Simulation summary

* trigonal Sc2Ge2Te5 [P-3m1], Te-site I (next to 6 Ge), 1 in every 20 substituted: rev-vdW-DF2 substitutional energy 0.6 eV